First-principles data

tetragonal Cs2PuBr2Cl4 [I4/mmm] was studied in r2SCAN+rVV10 shifted to the HSE06 gap, where its direct-transition absorption onset at α = 1 × 10⁴ cm⁻¹ equals 3.42 eV, its calculated absorption onset relative to the band gap equals 0.61 eV, its direct-transition absorption onset at α = 10 × 10⁴ cm⁻¹ equals 4.34 eV, its α at 589 nm (direct transitions only) equals 0.00 per μm and its ideal solar cell efficiency for a 0.5 μm thick absorber with direct absorption only equals 0.4 %.
Within r2SCAN+rVV10 shifted to the HSE06 gap, monoclinic C12H22BN [P21] is found to have a direct-transition absorption onset at α = 1 × 10⁴ cm⁻¹ of 7.77 eV, a calculated absorption onset relative to the band gap of 0.07 eV, a direct-transition absorption onset at α = 10 × 10⁴ cm⁻¹ of 8.03 eV, an α at 589 nm (direct transitions only) of 0.00 per μm and an ideal solar cell efficiency for a 0.5 μm thick absorber with direct absorption only of 0.0 %.